Within MACE-MPA-0 (machine-learned potential), rhombohedral BaAg4Sb2 (R-3m) is found to have a formation energy per atom of -0.3 eV atom⁻¹. tetragonal ordered Rb0.5Cs0.5Ag2P (I-4m2) was studied in AM05, where its formation energy per atom equals -0.1 eV atom⁻¹. orthorhombic ScZnGaAl (Pmmm) was studied in AM05, where its formation energy per atom equals -0.5 eV atom⁻¹. Within rVV10, AgCdI3 (C2/m) is found to have a formation energy per atom of -0.7 eV atom⁻¹.